Calculated properties

SiO2/Si(001) structure after nitridation, Si atom (bonded to 4 O at 1.60 to 1.63 Å; bonded to the added O; 2.2 Å into the amorphous SiO2 from the interface) at an N dangling bond (backed by two Si) with O in place of the N (charge 0; 1.9 Å into the amorphous SiO2 from the interface) in a stack; r2SCAN ΔSCF on HSE06 geometries (remark: atoms' shifts narrowly missed their lab check; one small model of the interface; the frozen core made Si's shifts 12% too large in test molecules; includes this model's interface dipole); Si 2p CLS vs. the average BE inside defect-free Si: 3.98 eV